First-principles data

| Crystal | Symmetry | System | Functional | Remark | Highest spin magnetic moment among all atomic sites [Bohr magnetons] |
|---|---|---|---|---|---|
| Ruddlesden–Popper Ti<sub>2</sub>Sr<sub>3</sub>O<sub>7</sub> | - | Mo substituting for Sr (12-fold site), 1/12 substitution | DFT-r2SCAN | doubtful | 2.727 |
| WCaO<sub>4</sub> | I4<sub>1</sub>/amd, no. 141 | F substituting for O, 1/24 substitution | DFT-r2SCAN | doubtful: two programs disagree under PBEsol | 0.307 |